We ran r2SCAN meta-GGA on EuSnSbO₆ [P312, trigonal] and found that its highest phonon frequency is 679 cm-1, its highest longitudinal phonon frequency at gamma is 678 cm-1, its mean phonon frequency is 361 cm-1, its Debye temperature of the mean phonon frequency is 692 K, its widest phonon gap is 57 cm-1 and its zero point energy is 67.1 meV/atom.
When positive charge carriers (holes) in ThNF [R-3m, rhombohedral] is calculated with HSE06 with spin–orbit coupling, the highest power factor over relaxation time (300 K) is 18 ×10¹⁰ W/(m K² s), the highest power factor over relaxation time (600 K) is 35 ×10¹⁰ W/(m K² s) and the highest power factor over relaxation time (900 K) is 51 ×10¹⁰ W/(m K² s).
When BaLa₂Se₄ [I-42d, tetragonal] (temperature: 600 K) is calculated with r2SCAN+rVV10, the lattice thermal conductivity (a) is 0.82 W/(m K), the lattice thermal conductivity (b) is 0.82 W/(m K) and the lattice thermal conductivity (c) is 0.88 W/(m K).
We ran r2SCAN meta-GGA on struvite-type RbMgAsO₄·6H₂O and found that its powder d is 0.45 pm/V, its largest d with pump and harmonic polarised alike is 0.71 pm/V and its Miller ratio is 0.192 pm/V.
When n-type conduction in CsNa₃P₄O₁₂·4H₂O [Imm2, orthorhombic] is calculated with HSE06 with spin–orbit coupling, the Seebeck coefficient at 600 K (doping 1e+18 per cm³) is -502 μV/K, the Seebeck coefficient at 600 K (doping 1e+19 per cm³) is -306 μV/K and the Seebeck coefficient at 600 K (doping 1e+20 per cm³) is -130 μV/K.
We ran r2SCAN with spin–orbit coupling on positive charge carriers (holes) in BaGe₇P₁₂ [R-3, rhombohedral] (remark: The undoped crystal's own electrons and holes change the coefficient by 10 μV/K or more up to 10¹⁸ per cm³ at 900 K, and the second set's often at heavier doping and lower temperature too. Those values hang on the gap, and on giving electrons and holes the same relaxation time. r2SCAN usually makes a gap too narrow. HSE06 gives these bands a gap of 1.62 eV) and found that its highest power factor over relaxation time (300 K) is 11 ×10¹⁰ W/(m K² s), its highest power factor over relaxation time (600 K) is 28 ×10¹⁰ W/(m K² s) and its highest power factor over relaxation time (900 K) is 38 ×10¹⁰ W/(m K² s).
We ran r2SCAN with spin–orbit coupling on n-type conduction in Mg₂SnS₄ [Pnma, orthorhombic] and found that its Seebeck coefficient at 300 K (doping 1e+18 per cm³) is -567 μV/K, its Seebeck coefficient at 300 K (doping 1e+19 per cm³) is -371 μV/K, its Seebeck coefficient at 300 K (doping 1e+20 per cm³) is -191 μV/K and its Seebeck coefficient at 300 K (doping 1e+21 per cm³) is -47 μV/K.
We ran r2SCAN meta-GGA on Ba₂La₄CuPtO₁₀ [Cmmm, orthorhombic] (temperature: 300 K) and found that its frequency below which heat is carried in 100 nm grains (50%) is 78 cm-1 and its frequency below which heat is carried in 100 nm grains (90%) is 362 cm-1.
We ran r2SCAN meta-GGA on hcp Re and found that its percent change of axes for 1 percent of volume (a) is 0.34 and its percent change of axes for 1 percent of volume (c) is 0.33.
When ZrO₂ [Pnma, orthorhombic] (temperature: 600 K) is calculated with r2SCAN meta-GGA, the frequency below which heat is carried in 100 nm grains (50%) is 115 cm-1 and the frequency below which heat is carried in 100 nm grains (90%) is 379 cm-1.
When TiVO3 [R3c] is calculated with r2SCAN+U, the vibrational free energy (50 K) is 69 meV/atom, the vibrational free energy (100 K) is 69 meV/atom, the vibrational free energy (200 K) is 62 meV/atom, the vibrational free energy (298 K) is 49 meV/atom, the vibrational free energy (600 K) is -26 meV/atom and the vibrational free energy (1000 K) is -182 meV/atom.
We ran HSE06 with spin–orbit coupling on AgCdAlTe₃ [Cm, monoclinic] and found that its undoped Seebeck coefficient (best conducting, 600 K) is -226 μV/K, its undoped Seebeck coefficient (best conducting, 900 K) is -183 μV/K, its undoped Seebeck coefficient (second, 600 K) is -694 μV/K, its undoped Seebeck coefficient (second, 900 K) is -429 μV/K, its undoped Seebeck coefficient (third, 600 K) is -1059 μV/K and its undoped Seebeck coefficient (third, 900 K) is -732 μV/K.
When L12 PtCu₃ (temperature: 600 K) is calculated with r2SCAN meta-GGA, the frequency below which heat is carried (50%) is 74 cm-1 and the frequency below which heat is carried (90%) is 165 cm-1.
We ran r2SCAN+rVV10 on 1T-PtS₂ (temperature: 600 K) and found that its median speed (heat carriers along the best direction) is 2.6 km/s and its median lifetime (heat carriers along the best direction) is 20 ps.
We ran r2SCAN meta-GGA on GeAs₂O₇ [P-1, triclinic] (temperature: 600 K) and found that its median speed (heat carriers along the worst direction) is 1.7 km/s and its median lifetime (heat carriers along the worst direction) is 5.3 ps.
When Mg₂TaVO₆ [R3, rhombohedral] (temperature: 300 K) is calculated with r2SCAN+U, the cubic forces at classical thermal displacements percent of harmonic is 16, the four phonon percent of heat carrying phonons scattering is 3 and the tunnelling percent of conductivity is 7.